DFT results

CH<sub>3</sub>OH* → CH<sub>3</sub>* + OH* on CO/Ir(111) (CO precoverage = 3.9 nm⁻²), supercell area of 1.03 nm² by RPBE//rev-vdW-DF2 (remark: not checked against measurements) → reaction energy (each species adsorbed separately) 0.29 eV
cleavage of hydrogen from surface-bound CH<sub>2</sub>CH<sub>2</sub>NCH<sub>2</sub>, with CH<sub>2</sub>CHNCH<sub>2</sub> and H both staying adsorbed, on Ni<sub>2</sub>Al<sub>3</sub>(10-11) terminated by aluminum by rev-vdW-DF2 (remark: not checked against measurements) → reaction energy (each species adsorbed separately) -0.30 eV
the reaction NH3* → NH2* + H* on Al/Co-terminated CoAl(110) precovered with 6.6 Al(CH3) per nm², 0.91 nm² cell by optB88-vdW//rev-vdW-DF2 (remark: not checked against measurements; the layer rearranges into a higher form than its reference, and a lower one may exist) → reaction energy (each species adsorbed separately) 0.10 eV
the reaction CH3C(CH2)CH3* → CH3C(CH)CH3* + H* on Mo/Si-terminated tetragonal MoSi2(110) by rev-vdW-DF2 (remark: not checked against measurements) → reaction energy (each species adsorbed separately) 0.20 eV
Ni(CO)<sub>2</sub>(ads) → Ni(CO)(ads) + CO(ads) on NiSi<sub>2</sub>(111) (Si termination, Ni precoverage 15.6 nm⁻²), supercell area of 1.15 nm² by optB88-vdW//rev-vdW-DF2 (remark: this method puts whole depositions too far uphill) → reaction energy (each species adsorbed separately) 0.17 eV
decomposition of adsorbed cyclic CCH<sub>2</sub>CH<sub>2</sub>CHCHCH<sub>2</sub>CH<sub>2</sub>CH into adsorbed cyclic CCH<sub>2</sub>CHCHCHCH<sub>2</sub>CH<sub>2</sub>CH plus adsorbed H on θ-CuAl<sub>2</sub>(101) with Al/Cu termination by r²SCAN+rVV10//rev-vdW-DF2 (remark: not checked against measurements) → reaction energy (each species adsorbed separately) -0.17 eV
the reaction CoCl2* → CoCl* + Cl* on Si-terminated CoSi2(111) precovered with 6.3 I per nm², 1.12 nm² cell by optB88-vdW//rev-vdW-DF2 (remark: this method puts whole depositions too far uphill; the layer rearranges into a lower form than its reference; the layer has a lower arrangement that the search missed) → reaction energy (each species adsorbed separately) -0.54 eV
otherwise clean AlN(10-10), reaction Cl* + H* → HCl(g) (recombinative desorption) at two top atoms that face each other across a trough (Al-Cl and N-H), 1.23 nm² cell by RPBE//r²SCAN+rVV10 (remark: not checked against measurements) → reaction energy (to the separated products) 2.66 eV
amorphous Si<sub>2</sub>N<sub>2</sub>O terminated with 1.7 NH<sub>2</sub>, 3.4 OH and 3.4 NH groups per nm², etch step (*N)(*O)2SiF + HF(g) + HF(g) → (*N)(*O)SiF2 + *OH + HF(g) (HF breaking the Si-O back bond, with a second HF as the proton's relay), bond cleavage at the Si initially bound to F (1.59 Å), O (1.62 Å), O (1.62 Å) and N (1.70 Å), the broken bond being 1.62 Å long, 1.18 nm² cell by rev-vdW-DF2//r²SCAN+rVV10 (remark: not checked against measurements; its edge-sharing tetrahedra may be unusually reactive; one patch of a glass that a learned potential made; one site of one small amorphous model; the surface is metastable, as it has a lower form) → reaction energy (from the separated reactants to the separated products) -0.37 eV, reaction energy (from the separated reactants to the adsorbed products, before desorption) -0.98 eV, desorption energy of the gaseous product 0.61 eV
cleavage of hydrogen from surface-bound Ni(CH<sub>2</sub>CHCH<sub>2</sub>)<sub>2</sub>, with Ni(CH<sub>2</sub>CHCH<sub>2</sub>)(CH<sub>2</sub>CHCH) and H both staying adsorbed, on NiAl(100) terminated by aluminum by rev-vdW-DF2 (remark: this method puts whole depositions too far uphill) → reaction energy (each species adsorbed separately) -0.74 eV
CH<sub>3</sub>CC* → CH<sub>2</sub>CC* + H* step on the (001) face of Al/Cu-terminated η2-CuAl, indexed with b < c < a by r²SCAN+rVV10//rev-vdW-DF2 (remark: not checked against measurements) → reaction energy (each species adsorbed separately) 0.13 eV
mono-F-terminated Ge(100)-(2×1) (one F bonded to each dimer atom), etch step (*Ge)2GeF2 + Cl(g) → (*Ge)GeClF2 + *Ge• (Cl• breaking the Ge-Ge back bond; once the site has reacted with 1 F2), 1.28 nm² supercell by HSE06-D3(BJ)//r²SCAN+rVV10 (remark: not checked against measurements; its electronic state is in doubt; without the halogen atom's spin-orbit coupling) → reaction energy (from the separated reactants to the product) -1.63 eV